Simulation summary

Crystal  Space group  System  Theory  Result
NbW2Mo  Pm  -  PET-MAD-S 1.6 (machine-learned potential)  volume 16.4 Å³ per atom
Hf₂Ti₃NbN₆  C2/m, no. 12  +1% biaxial strain in the (001) plane  r2SCAN  density of states within about 0.4 eV of the Fermi level 0.414 states/eV per atom; energy relative to the unstrained cell 3.776 meV/atom; mean in-plane stress, positive in tension 5.992 GPa